Calculated properties

r²SCAN+rVV10 gives H2 adsorbed on TiN(111), with a full layer of O in the places of the next N, and H on one O in three, carrying the product of O-H* + MoO2Cl2 → O-MoO2Cl* + HCl (0.93 nm² surface unit cell) (remark: includes a surface proton's move) a minimum H(molecule)–Mo(surface) distance of 2.41 Å and a Q_Bader(adsorbate) of 0.03 e.